- amorphous In-Ga-Zn-O (In:Ga:Zn = 2:3:1), Zn atom (neighbours O at 1.88, 1.91, 2.09 and 2.18 Å; nearest metal Ga at 2.90 Å; 5.64 Å from the defect) at an O vacancy holding one H (charge 0; as H on metal; the missing O was bonded to 1 In and 2 Ga; nearest metals In at 2.0 Å, Zn at 2.2 Å, In at 3.1 Å, Ga at 3.2 Å and Ga at 3.2 Å): LAK on r²SCAN geometries (remark: not checked against measurements; a learned potential made the glass; the isotropic part lacks core polarization; this form is never the stable one in HSE06) isotropic ⁶⁷Zn hyperfine coupling 22.3 MHz, principal ⁶⁷Zn hyperfine value (smallest in size) 11.4 MHz, principal ⁶⁷Zn hyperfine value (middle in size) 20.6 MHz, principal ⁶⁷Zn hyperfine value (largest in size) 35.1 MHz
- added Pd atom in a-Ta36Si14N50, seeded in the largest open-volume sites and relaxed, site-averaged: r²SCAN (remark: a learned potential made the glass) Bader charge of Pd (at the easiest hop's saddle) -0.23 e, Bader volume of Pd (at the easiest hop's saddle) 17.6 Å³, magnetic moment of Pd (at the easiest hop's saddle) 0.0 μB, distance from Pd to its nearest atom (at the easiest hop's saddle) 2.21 Å